Calculated properties

In4GaAs4Sb [Imm2], neutral As vacancy (site 2 of 4), 30-atom cell by DFT (PBEsol) (remark: doubtful) → total magnetic moment per cell 0.163 μB, largest local spin magnetic moment μ_spin 0.015 μB
BaPtGa [P4/nmm, tetragonal], (100) surface plane, 4.6 Å film by HSE12s (remark: doubtful) → electronic DOS in a window of about ±0.2 eV centered on the Fermi energy 0.605 states/eV per atom
Ca4CuNi3Si8 [C2/m] by HISS → theoretical energy gap 0.00 eV
BiSb3S3Te3 [Pm, monoclinic] by r2SCAN+D3(BJ) → formation energy from the elements -0.23 eV/atom
TlZnCl3 [C2/m, monoclinic], v_{Cl}^{×} defect (1-fold site), 30-atom cell, from the pure elements by DFT (r2SCAN) (remark: doubtful: it includes the strain energy of another functional's geometry) → formation energy 3.70 eV
LaCu4Ga6 [P-6m2, hexagonal], v_{Cu}^{×} defect (9-fold site), 33-atom cell by DFT (r2SCAN) → average outward movement of the atoms coordinating the defect site -0.094 angstrom, largest displacement of a host atom 0.177 angstrom
TiTaNbRh [F-43m] by DFT (PBEsol) → C44 66.93 GPa, polycrystalline Poisson's ratio ν (Hill average) 0.329, polycrystalline longitudinal sound velocity 5.270 km s⁻¹, S-wave velocity of the polycrystalline material 2.659 km s⁻¹, Debye characteristic temperature from elastic data 354.1 K
Ni3Ge2 [P2/c, monoclinic], Ga_{Ge} defect (6-fold site), 1 in 12 by r2SCAN+rVV10 → electronic DOS in a window of about ±0.4 eV centered on the Fermi energy 0.473 states/eV per atom
CaPdSnGe [Cmc21, orthorhombic] by PET-MAD-S 1.6 (machine-learned potential) → cell volume per atom 21.0 Å³ per atom
Ba2SnTiO6 [Fm-3m], Sc substituting for Ti, 1 in 4 by PET-MAD-S 1.6 (machine-learned potential) → substitution energy 0.86 eV
Ba2PdZn4Ge3 [C222, orthorhombic], Ga_{Zn} defect (site 3 of 3), 1 in 12 by optPBE-vdW → electronic DOS in a window of about ±0.4 eV centered on the Fermi energy 0.308 states/eV per atom
B1 CdO, Cu_{Cd} defect, 1 in 16 by optB86b-vdW (remark: doubtful: it includes the strain energy of another functional's geometry) → substitution energy 1.89 eV
Fe4NiAl5 [P4/mmm, tetragonal], (110) surface plane, 6.1 Å film by BEEF-vdW → work function Φ 4.89 eV
La3Pd2Pt2Ga4 [Immm, orthorhombic] by DFT (PBEsol) → polycrystalline longitudinal sound velocity 3.768 km s⁻¹, S-wave velocity of the polycrystalline material 1.655 km s⁻¹, Debye characteristic temperature from elastic data 202.7 K
La4Cu2O [I4/mmm, tetragonal], (100) surface plane, 12.3 Å film by hybrid DFT (HSE06) → electronic DOS in a window of about ±0.2 eV centered on the Fermi energy 0.730 states/eV per atom
Nb4AlC3 [P63/mmc, hexagonal], Sn_{Al} defect, 12.5% Sn by DFT (PBEsol) → electronic DOS in a window of about ±0.4 eV centered on the Fermi energy 0.316 states/eV per atom